AlN, molybdenum atom occupying an aluminum lattice site, charge +2, spin 1/2, about Cs symmetry, nucleus: Al with 4 N at 1.86 to 1.96 Å, 3.08 Å from the atom with the most spin, mean of 2 alike
functional: PBEsol on HSE06 geometries
quadrupole coupling eQVzz/h of ²⁷Al: 9.51 MHz
net spin on the atom (in its Voronoi cell): 0.009 electrons

single Pb atom on freestanding 1T-PtSe$_2$ monolayer with one Se vacancy in the top Se layer, adatom binding site reached from the lower side
functional: r2SCAN+rVV10
Bader charge of Pb: 0.86 e
Hirshfeld moment of Pb: 0.00 μB
net spin moment: 0.0 μB
shortest Pb-Se distance: 2.76 Å
shortest Pb-Pt distance: 2.88 Å